DFT results

rev-vdW-DF2//r2SCAN+rVV10 gives a neutral Pb atom on Si's site in clean Si(001)-2×1, calculated in a cell of four dimers (1.18 nm² cell) (remark: r2SCAN+rVV10 missed its lab check) a ΔE(9→6), negative when favorable of -0.04 eV.